{"compound": "rhodium aluminide (RhAl)", "space_group": "Pm-3m", "system": "Ar_i center, most stable site, Ar next to 2 Al and 4 Rh", "method": "DFT-r2SCAN", "shortest Ar-Al distance [Å]": 2.17, "shortest Ar-Rh distance [Å]": 2.23, "distance of Ar from the nearest ideal Al site [Å]": 1.62}
{"compound": "rutile SnO2 with 3.1 substitutions per nm² (2 Br for one O) on its originally clean (110) facet", "system": "reaction O(surface) + 2 HBr(g) → 2 Br(surface) + H2O(g), 1.29 nm² cell", "method": "RPBE//r²SCAN+rVV10", "remark": "not checked against measurements; sensitive to the slab's thickness", "mean reaction energy (from zero up to this coverage) [eV]": -1.12, "mean reaction energy (from 2.3 per nm² up to this coverage) [eV]": -0.26}
{"compound": "In vacancy near where Al2O3 meets the cation-terminated (001) face of In0.5Ga0.5As", "system": "9.3 Å into the In0.5Ga0.5As from interface 2, the lower cation-terminated (001) face of In0.5Ga0.5As against Al2O3, at a site bonded to 4 As", "method": "DFT-r2SCAN", "remark": "one site in one model; one charge is only metastable; the same calculation in HSE06 missed its lab check", "transition level above valence band of In0.5Ga0.5As (-2/-3) [eV]": 0.46}
{"compound": "the reactant complex of the gas-phase insertion Pt(CH3)2(CO)2 + SiHCl → Pt(SiHClCH3)(CH3)(CO)2", "system": "singlet", "method": "ωB97X-D3(BJ)", "entropy at 298 K and 1 bar relative to the separated reactants [J/(mol K)]": -168.9, "total Hirshfeld charge on the first reactant's atoms [e]": 0.21}
{"compound": "ethylcyclopentadienyl (EtCp) adlayer on Rh(100)", "system": "1.82 nm² cell", "method": "rev-vdW-DF2", "work function (0.6 per nm²) [eV]": 4.77, "mean Bader charge per adsorbate (0.6 per nm²) [e]": -0.14, "work function (1.1 per nm²) [eV]": 4.34, "mean Bader charge per adsorbate (1.1 per nm²) [e]": -0.20, "work function (1.7 per nm²) [eV]": 4.04, "mean Bader charge per adsorbate (1.7 per nm²) [e]": -0.25}
{"compound": "thermal ALD Ir on Ir(211), pulse sequence Ir(CH2CHCH2)(CO)3 → O2 → H2", "system": "doses: 10 Pa for 2 s then 100 Pa for 10 s then 100 Pa for 10 s, with 5 s purges", "method": "a mean-field microkinetic model on RPBE//rev-vdW-DF2 (worse than guessing on published processes)", "remark": "this model missed its lab check; every site acts as a step edge in the model; the precursor already loosens a ligand as it lands; the model has no sink for the precursor's carbon, so any that stays limits growth; no sign that the precursor is stable; near this end, growth that counts as self-limited may still rise with the dose; near this end, etching may be this functional's error", "highest temperature of the ALD window (scanned from 50 to 400 °C) [°C]": 100}
{"compound": "vapor-phase elimination of atomic Br from TaCl2Br3 to give TaCl2Br2", "method": "CCSD(T)//ωB97X-D3(BJ)", "remark": "not checked against measurements", "bond dissociation energy at 0 K [eV]": 2.85}
{"compound": "solution-phase oxidation by HO2⁻ of the Ge–Sn linkage in GeF3–SnH3 (a cluster mimicking GeSn, with water as solvent)", "system": "3 further explicit waters, etchant at 1 mol/L, multistep oxidation", "method": "ωB97M-V/C-PCM//B3LYP-D4", "remark": "this method missed its lab check; probably too high, as this functional overestimates saddles with a long O-O bond", "Gibbs energy of the fifth transition state relative to the separated reactants (Ge-O forms, O-O breaks and H transfer, 25 °C) [kJ/mol]": 10.8}